First-principles data

formula	space group	case	method	remark	result
Ag<sub>2</sub>TiN<sub>2</sub>	P-3m1	-	r2SCAN+SOC	-	calculated VBM–CBM gap 0.00 eV
TaMoW<sub>6</sub>	Cmmm	-	DFT-HSE06	-	cell volume per atom 16.0 A^3/atom
Mg3ZnSTeSe2	Amm2	-	DFT-PBEsol	-	D<sub>calc</sub> 3.664 g/cc; mean distance to the closest neighbouring atom 2.519 angstrom; cell length a 4.161 angstrom; cell length b 8.410 angstrom; unit-cell parameter c 11.81 angstrom; mean Mg-site bond distance (CN = 4) 2.594 angstrom
MgCd2Zn2O5	I-4m2	+0.8% biaxial strain in the (001) plane	DFT-PBEsol	-	lowest photon energy hν with α ≥ 10 μm⁻¹ 2.124 eV; spectral reflectance at 589 nm 14.44 %; real part of the complex refractive index at 589 nm 2.094; Im(ñ) at 589 nm 0.466; real part of the complex refractive index at 193 nm 1.998; Im(ñ) at 193 nm 0.633
CaBi2TiO6	R3	at 8 GPa	DFT-HSE06	-	calculated VBM–CBM gap 4.04 eV
Mg<sub>2</sub>CoAl	P6<sub>3</sub>/mmc	-	HISS	without LO-TO splitting	highest Γ-point phonon frequency 360 cm-1
RbMgIrCl<sub>6</sub>	P312	-	DD-r2SCANH	-	lowest photon energy hν with α ≥ 10 μm⁻¹ 5.780 eV; spectral reflectance at 589 nm 6.922 %; real part of the complex refractive index at 589 nm 1.714; Im(ñ) at 589 nm 0.000; real part of the complex refractive index at 193 nm 1.871; Im(ñ) at 193 nm 0.005
W<sub>3</sub>VSe<sub>8</sub>	P-6m2	+1.6% biaxial strain in the (10-10) plane, other dimensions held	HSE06+D3(BJ)	-	maximum site-projected spin moment 1.292 μB